First-principles data

Pd2MnIn (Fm-3m) / r2SCAN / largest atomic moment: 4.22 μB / magnetisation: 0.80 T / size of the spin polarisation at Fermi level: 18 % [experiment: ordered moment = 4.3 μB (cubic, for Mn, 4.2 K)]
CuIn$_{2}$Se$_{4}$Tl (R3m) / r2SCAN / energy of formation: -0.6 eV per atom
⅔ H + ⅓ P on Si(111) at −2% strain / VASP (PBE) / grafting energy: -0.105 eV per site / ionisation potential: 4.65 eV / electron affinity: 4.29 eV
Heusler CuAuZn2 (Fm-3m), (110) surface / PBE / work function: 4.7 eV
GaZrS (P4/nmm), (001) surface / r2SCAN+rVV10 / work function: 4.9 eV
orthorhombic RuCeC2 (Amm2) / r2SCANh / net moment: 0.0 μB per atom
WTeO6 (R-3), (10-11) surface / HSE06, with the vacuum from r2SCAN+rVV10 / ionisation energy by HSE06: 8.09 eV / electron affinity by HSE06 at the most stable face: 4.64 eV
Ge$_{2}$Pt$_{2}$Rb(0 0 1) surface (Fmmm) / PBE / surface energy: 0.2 J/m²
CuI:Zn ([Zn] = 10^16.5 cm⁻³, growth temperature 350 °C, anion share 0.75) / HSE (33% exact exchange) with PBEsol spin-orbit shift / acceptor level: 0.150 eV
AuBa$_{4}$CsPt$_{4}$ (Cmc2$_{1}$), without spin polarization / PBE / density: 8.34 g/cm³ / cohesive energy: 3.99 eV/atom / states at Fermi level: 0.38 per eV per atom
Hg$_{2}$O$_{6}$TaTl (R$\bar{3}$) / r2SCAN+rVV10 / volume: 13 Å³ per atom
Al$_{2}$C$_{3}$Th$_{2}$ (Pnnm) / r2SCAN+rVV10 / energy of formation: -0.5 eV per atom